gas-phase dissociative ionization e⁻ + NbCl4(SMe) → NbCl3(SMe)⁺ + Cl + 2 e⁻ | r2SCAN-D4//ωB97X-D3(BJ) (remark: not checked against measurements) | thermochemical threshold energy at 0 K 10.45 eV
gas-phase ion-pair formation e⁻ + Sn(NEtMe) → Sn⁻ + NEtMe⁺ (rearranged) + e⁻ | PBE0-D3(BJ)//ωB97X-D3(BJ) (remark: not checked against measurements) | thermochemical threshold energy at 0 K 6.44 eV
dissociative electron attachment to gas-phase Zn(O2CH) giving O2CH⁻ and Zn | B2GP-PLYP-D3(BJ)//ωB97X-D3(BJ) (remark: not checked against measurements) | thermochemical threshold energy at 0 K -1.31 eV
gas-phase reaction e + GaCl(OH2) → H2O⁺ + GaCl + 2e | ωB97M-V//ωB97X-D3(BJ) (remark: not checked against measurements) | thermochemical threshold energy at 0 K 12.77 eV
gas-phase dissociative electron attachment e⁻ + InMe2(NHtBu) → InMe2 + NHtBu⁻ | B2GP-PLYP-D3(BJ)//ωB97X-D3(BJ) (remark: not checked against measurements) | thermochemical threshold energy at 0 K 2.32 eV
gas-phase dissociative ionization e⁻ + RhCp(CO)(CNMe) → RhCp(CO)⁺ + CNMe + 2 e⁻, CNMe: methyl isocyanide | ωB97M-V//ωB97X-D3(BJ) (remark: not checked against measurements) | thermochemical threshold energy at 0 K 8.94 eV
gas-phase dissociative ionization e⁻ + tBuNHNH2 → NHtBu⁺ (rearranged) + NH2 + 2 e⁻, parent molecule: tert-butylhydrazine | CCSD(T)//ωB97X-D3(BJ) | thermochemical threshold energy at 0 K 7.71 eV
gas-phase dissociative ionization e⁻ + CuF(dmap) → CuF⁺ + dmap + 2 e⁻, dmap: 1-dimethylamino-2-propoxo | ωB97M-V//ωB97X-D3(BJ) (remark: not checked against measurements) | thermochemical threshold energy at 0 K 13.75 eV
the gas-phase dissociative ionization e⁻ + GeMe3(SiH3) → GeMe2(SiH3)⁺ + CH3 + 2 e⁻ | PBE0-D3(BJ)//ωB97X-D3(BJ) (remark: not checked against measurements) | thermochemical threshold energy at 0 K 9.71 eV
gas-phase ion-pair formation e⁻ + SH(NEt2) → S(NEt2)⁺ + H⁻ + e⁻ | PBE0-D3(BJ)//ωB97X-D3(BJ) (remark: not checked against measurements) | thermochemical threshold energy at 0 K 9.70 eV
the gas-phase dissociative electron attachment e⁻ + Ir(CO)(NO) → Ir(CO) + NO⁻ | PBE0-D3(BJ)//ωB97X-D3(BJ) (remark: not checked against measurements) | thermochemical threshold energy at 0 K 2.39 eV
Br⁻ formation from gaseous GeBr2I2 by electron-induced ion-pair dissociation, leaving GeBrI2⁺ | PBE0-D3(BJ)//ωB97X-D3(BJ) (remark: not checked against measurements) | thermochemical threshold energy at 0 K 7.45 eV
the gas-phase dissociative electron attachment e⁻ + BMeCl → BCl⁻ + CH3 | ωB97M-V//ωB97X-D3(BJ) (remark: not checked against measurements) | thermochemical threshold energy at 0 K 2.83 eV
the gas-phase dissociative electron attachment e⁻ + IrH → Ir + H⁻ | CCSD(T)//ωB97X-D3(BJ) (remark: not checked against measurements; includes a large, rough spin-orbit shift) | thermochemical threshold energy at 0 K 2.34 eV
gas-phase dissociative ionization e⁻ + FeCpEt(CO) → FeCp(CO)⁺ + C2H5 + 2 e⁻ | PBE0-D3(BJ)//ωB97X-D3(BJ) (remark: not checked against measurements; a ground state's spin is unsure) | thermochemical threshold energy at 0 K 8.51 eV
gas-phase dissociative electron capture by [BH3(thf)] producing H⁻ and neutral [BH2(thf)], thf: tetrahydrofuran | CCSD(T)//ωB97X-D3(BJ) (remark: not checked against measurements) | thermochemical threshold energy at 0 K 3.61 eV